CaPd3B in Cmcm by r²SCAN => CIE L* 80, CIELAB a* (+ red, − green) -4, CIELAB b* 5, chroma in the CIE L*a*b* colour space 7
InZn3Pd4 in R-3m by r²SCAN => CIE L* 79, CIELAB a* (+ red, − green) 9, CIELAB b* 10, chroma in the CIE L*a*b* colour space 14
AlSc3Ag3Se8 in R-3m by r²SCAN => CIE L* 60, CIELAB a* (+ red, − green) -4, CIELAB b* 0.00, chroma in the CIE L*a*b* colour space 4
Y2AgGa9 in P4/mmm by r²SCAN => CIE L* 88, CIELAB a* (+ red, − green) -1, CIELAB b* -1, chroma in the CIE L*a*b* colour space 1
Ti6Ge2Sb in P-62m by r²SCAN => CIE L* 73, CIELAB a* (+ red, − green) 13, CIELAB b* -5, chroma in the CIE L*a*b* colour space 14
Hf8C3P2N3 in P-3m1 by r²SCAN => CIE L* 81, CIELAB a* (+ red, − green) 0.00, CIELAB b* 18, chroma in the CIE L*a*b* colour space 18
IrMg5 in C2/m by r²SCAN => CIE L* 83, CIELAB a* (+ red, − green) 2, CIELAB b* -1, chroma in the CIE L*a*b* colour space 2
Ag12La in I4/mmm by r²SCAN => CIE L* 90, CIELAB a* (+ red, − green) -1, CIELAB b* 5, chroma in the CIE L*a*b* colour space 5
GaRu3Ta2 in P4/mmm by r²SCAN => CIE L* 77, CIELAB a* (+ red, − green) -1, CIELAB b* -1, chroma in the CIE L*a*b* colour space 2
Ca4PdGe in C2/c by r²SCAN => CIE L* 77, CIELAB a* (+ red, − green) 0.00, CIELAB b* 5, chroma in the CIE L*a*b* colour space 5
Ta2MgB6 in P6/mmm by r²SCAN => CIE L* 79, CIELAB a* (+ red, − green) 0.00, CIELAB b* 3, chroma in the CIE L*a*b* colour space 3
SrPtAl in P213 by r²SCAN => CIE L* 75, CIELAB a* (+ red, − green) -5, CIELAB b* 4, chroma in the CIE L*a*b* colour space 6